Calculated properties

When the Al(Hf)–Y(Zr) complex in ordered Hf0.5Zr0.5O2 [Pc, #7] (defect with net charge -2 in the polar orthorhombic polymorph, (001) planes occupied alternately by hafnium and zirconium) is calculated with DFT (r2SCAN) (remark: such values missed their lab check, which had only other elements), the initial-state ΔBE(Zr 3d) vs. defect-free crystal (single atom at r = 3.5 Å from defect center) is -0.56 eV and the initial-state ΔBE(Zr 3d) vs. defect-free crystal (single atom at r = 4.6 Å from defect center) is -0.30 eV.

We ran DFT (r2SCAN) on Ge on Zr's site next to Ta on Zr's site in monoclinic ZrO2 [P21/c] (charge +1) (remark: such values missed their lab check, which had only other elements) and found that its initial-state ΔBE(Zr 3d) vs. defect-free crystal (single atom at r = 3.1 Å from defect center) is 0.46 eV, its initial-state ΔBE(Zr 3d) vs. defect-free crystal (single atom at r = 4.1 Å from defect center) is 0.20 eV and its initial-state ΔBE(Zr 3d) vs. defect-free crystal (single atom at r = 4.4 Å from defect center) is 0.08 eV.